First-principles data

When the initial uptake of MoO2Cl2 with no inhibitor on Ru(0001), with a quarter layer of O in hcp hollows (2×2) versus amorphous HfO2 with 6.7 OH per nm² (precursor at 10 Pa) is calculated with transition-state theory on rev-vdW-DF2//r²SCAN+rVV10 (no better than guessing on published processes) (remark: this method missed its lab check on sticking probabilities; first steps on ideal surfaces, not a film's selectivity; one patch of a glass that a learned potential made; this approach missed its lab check on selectivity; uptake on O-covered Ru may be too high), the log10 of the uptake rate on O-covered Ru over that on HfO2 (250 °C) is 0.0 and the log10 of the uptake rate on O-covered Ru over that on HfO2 (400 °C) is 0.0.